Computed values

ordered YSc1.5In0.5N3 (space group C2), As dopant on a N site (AsN) (site 1 of 3), site fraction 1/18 by hybrid DFT (HSE06) → substitution energy 3.6 eV
Sr2Ag3ZnAl4 intermetallic (space group C222), Li dopant on an Ag site (LiAg) (4-fold site), site fraction 1/9 by DFT (LDA) (remark: doubtful: it includes the strain energy of another functional's geometry) → substitution energy 0.5 eV